DFT results

Task: estimate the DFT (PBEsol) result for CoPtAgCu (space group Pmm2) (remark: without LO-TO splitting).
Answer: highest-frequency Γ mode without LO–TO splitting 240 cm-1

Q: What does r²SCAN+D3(BJ) give for C₁₄H₁₆Ag₂N₆O₈ (space group P-1, #2) (at 4 gigapascals) (remark: without LO-TO splitting)?
A: The highest-frequency Γ mode without LO–TO splitting is 3262 cm-1.

Task: estimate the EAM (force field) result for WCo₄Cu (space group F-43m, #216) (remark: without LO-TO splitting).
Answer: highest-frequency Γ mode without LO–TO splitting 461 cm-1

Task: estimate the EAM (force field) result for Au2Al3 (space group P-3m1) (remark: without LO-TO splitting).
Answer: highest-frequency Γ mode without LO–TO splitting 254 cm-1

Q: What does SevenNet-l3i5 (machine-learned potential) give for Co₃Cu (space group Pmmn, #59) (remark: without LO-TO splitting)?
A: The highest-frequency Γ mode without LO–TO splitting is 257 cm-1.

Task: estimate the SevenNet-l3i5 (machine-learned potential) result for Ba₄CuNiF₁₂ (space group C2/m, #12) (remark: without LO-TO splitting).
Answer: highest-frequency Γ mode without LO–TO splitting 519 cm-1

Task: estimate the DFT (r2SCAN) result for KAuTeSe2 (space group C2/c) (remark: without LO-TO splitting).
Answer: highest-frequency Γ mode without LO–TO splitting 231 cm-1

Task: estimate the HISS result for Al₂TaC₂ (space group Immm, #71) (remark: without LO-TO splitting).
Answer: highest-frequency Γ mode without LO–TO splitting 743 cm-1

Task: estimate the PET-OMat-S (machine-learned potential) result for Mg₂Hf₂Sc (space group I4/mmm, #139) (remark: without LO-TO splitting).
Answer: highest-frequency Γ mode without LO–TO splitting 262 cm-1

Task: estimate the hybrid DFT (HSE06) result for Y₂PbC (space group P6₃/mmc, #194) (remark: without LO-TO splitting).
Answer: highest-frequency Γ mode without LO–TO splitting 504 cm-1

Q: What does PET-OMat-S (machine-learned potential) give for RbBiV₂O₆ (space group I-42m, #121) (remark: without LO-TO splitting)?
A: The highest-frequency Γ mode without LO–TO splitting is 749 cm-1.

Task: estimate the GFN1-xTB (tight binding) result for Pb₃HgTe₄ (space group P4/mmm, #123) (remark: without LO-TO splitting).
Answer: highest-frequency Γ mode without LO–TO splitting 161 cm-1